Calculated properties

Crystal & Space group & Functional & Result \\
\hline
VKBr₃ & P6₃/mmc, #194 & HSE06 & calculated band gap 4.06 eV \\
C₁₆H₁₂ClFO₃S & P1̄, #2 & r²SCAN+rVV10 & electron mass (at 12° from [10−1]) 9.3 m_e; electron mass (at 9° from the normal to the ac plane) 12 m_e; electron mass (at 4° from [101]) 27 m_e \\
CuWTa₂ & P4/mmm, #123 & r2SCAN & width of hyperbolic range 0.00 eV; mean interband ε2 from 800 to 2500 nm 33 \\
RbZn₂BO₃Cl₂ & R32, #155 & r2SCAN & nearest neighbours (B–O) 1.37 Å; nearest neighbours (Zn–O) 1.95 Å; nearest neighbours (Zn–Cl) 2.26 Å; nearest neighbours (Rb–Cl) 3.28 Å \\
K5InMo4O16 & C2/c & r2SCAN & hole mass (at 8° from c) 24 m_e \\
IrNiCo₂Sc₄ & R3̄m, #166 & r2SCAN & formation energy -0.57 eV per atom \\
LaMnSbO & P4/nmm & r2SCAN & magnetic moment 0.00 μB per atom \\
NbAgRb₂O₄ & I4̄, #82 & r2SCAN & field gradient Vzz (O) 2.27 ×10²¹ V/m²; field gradient's asymmetry (O) 0.50; quadrupole coupling size (O) 1.40 MHz; highest NQR line (O) 0.403 MHz \\
Ti₂BaF₁₁ & Ima2, #46 & r2SCAN & volume 17.5 Å³ per atom \\
Pt₄MgSr & F4̄3m, #216 & r2SCAN & unscreened plasma energy of free electrons 4.75 eV; lowest plasmon 22.94 eV; plasmonic quality −ε1/ε2 at 633 nm 0.40; sunlight absorbed by an opaque piece 36 %; daylight through a 10 nm film 27 %; mean interband ε2 from 800 to 2500 nm 36 \\
PbTa₃P₆O₂₄ & R3, #146 & r2SCAN & formation energy -2.53 eV per atom \\
Bi₂Ba₅OSe & P4/mmm, #123 & r²SCAN+rVV10 & elastic constant (C11) 70.5 GPa; elastic constant (C12) 20.3 GPa; elastic constant (C13) 19.6 GPa; elastic constant (C33) 69.0 GPa; elastic constant (C44) 17.5 GPa; elastic constant (C66) 24.2 GPa \\
Li4BiNiO6 & C2 & HSE06 & calculated least direct gap 2.38 eV \\
CuLaBaO₃ & Cmcm, #63 & r2SCAN & electrons per atom (filled shells, Ba 5p) 5.8; band centre from the valence band top (filled shells, Ba 5p) -11.61 eV; electrons per atom (filled shells, La 5d) 1.3; band centre from the valence band top (filled shells, La 5d) -2.62 eV; electrons per atom (filled shells, La 4f) 0.2; band centre from the valence band top (filled shells, La 4f) -1.60 eV \\
V₅CaO₇ & P2₁/c, #14 & r²SCAN+U & bulk over shear modulus 2.54; longitudinal sound speed 7.40 km/s; transverse sound speed 3.76 km/s; mean sound speed 4.21 km/s; Debye temperature 575 K; minimum lattice thermal conductivity 1.7 W/(m K) \\
ZnFe₄ & Fmmm, #69 & r2SCAN & formation energy 0.00 eV per atom \\